Formula; Symmetry; System; Functional; Result
orthorhombic copper tantalum telluride; Fmm2; -; AMSET without the carriers' screening of phonons (r2SCAN's bands fitted to HSE06's, with spin-orbit coupling); "relative contribution of polar optical phonons to electron scattering in the pure crystal at 600 K 94 %; AMSET n-type PF_best/PF_worst at 600 K and the optimal doping for the best axis 1.8; AMSET power factor at 600 K and optimal electron doping along the most favourable axis 36.7 μW/(cm K²); n-type electrical conductivity from AMSET at a carrier density of 10¹⁹ cm⁻³ and T = 600 K 38 S/cm; AMSET carrier mobility at an n-type doping level of 10¹⁹ cm⁻³ and T = 600 K 24 cm2/V·s"
tetragonal Ag2ZnSiTe4; I-4; temperature: 600, bands: hse06, carriers: electrons, doping: 19; AMSET without the carriers' screening of phonons (r2SCAN's bands fitted to HSE06's, with spin-orbit coupling); "relative contribution of polar optical phonons to electron scattering in the pure crystal at 600 K 84 %; inverse electron lifetime due to polar phonons in the impurity-free crystal at 600 K 40.2 per ps; n-type electrical conductivity from AMSET at a carrier density of 10¹⁹ cm⁻³ and T = 600 K 137 S/cm; n-type Seebeck coefficient S (10¹⁹ cm⁻³, 600 K, AMSET) -253 μV/K"
pyrite-type PtP2; Pa-3; temperature: 600, bands: hse06, carriers: electrons, doping: 21; AMSET (r2SCAN's bands fitted to HSE06's, with spin-orbit coupling); "relative contribution of polar optical phonons to electron scattering in the pure crystal at 600 K 80 %; inverse electron lifetime due to polar phonons in the impurity-free crystal at 600 K 16.5 per ps; Seebeck coefficient S calculated with AMSET for n-type doping of 10²¹ cm⁻³ at T = 600 K -104 μV/K"
Ag3Cu3V2Te8; R3m; temperature: 600, carriers: electrons, doping: 19; r²SCAN; "relative contribution of polar optical phonons to electron scattering in the pure crystal at 600 K 62 %; inverse electron lifetime due to polar phonons in the impurity-free crystal at 600 K 138.1 per ps; conduction-band deformation potential 1.6 eV; electronic dielectric constant supplied to AMSET 9.1; static dielectric constant used in AMSET 10.0; effective polar-optical-phonon (POP) energy 12 meV"
monoclinic SrPt4As6; C2/c; -; AMSET without the carriers' screening of phonons (r2SCAN's bands fitted to HSE06's, with spin-orbit coupling); "relative contribution of polar optical phonons to electron scattering in the pure crystal at 600 K 96 %; AMSET n-type PF_best/PF_worst at 600 K and the optimal doping for the best axis 1.9; AMSET power factor at 600 K and optimal electron doping along the most favourable axis 69.2 μW/(cm K²); n-type electrical conductivity from AMSET at a carrier density of 10¹⁹ cm⁻³ and T = 600 K 275 S/cm; AMSET carrier mobility at an n-type doping level of 10¹⁹ cm⁻³ and T = 600 K 172 cm2/V·s"
monoclinic As2Te2Se; P21/c; temperature: 600, bands: hse06, carriers: electrons, doping: 19; AMSET without the carriers' screening of phonons (r2SCAN's bands fitted to HSE06's, with spin-orbit coupling); "relative contribution of polar optical phonons to electron scattering in the pure crystal at 600 K 90 %; inverse electron lifetime due to polar phonons in the impurity-free crystal at 600 K 56.8 per ps; n-type electrical conductivity from AMSET at a carrier density of 10¹⁹ cm⁻³ and T = 600 K 60 S/cm; n-type Seebeck coefficient S (10¹⁹ cm⁻³, 600 K, AMSET) -423 μV/K"
monoclinic Sr3LaBi3; C2; -; AMSET without the carriers' screening of phonons (r2SCAN's bands fitted to HSE06's, with spin-orbit coupling); "relative contribution of polar optical phonons to electron scattering in the pure crystal at 600 K 91 %; AMSET n-type PF_best/PF_worst at 600 K and the optimal doping for the best axis 4.5; AMSET power factor at 600 K and optimal electron doping along the most favourable axis 14.8 μW/(cm K²); n-type electrical conductivity from AMSET at a carrier density of 10¹⁹ cm⁻³ and T = 600 K 9 S/cm; AMSET carrier mobility at an n-type doping level of 10¹⁹ cm⁻³ and T = 600 K 3 cm2/V·s"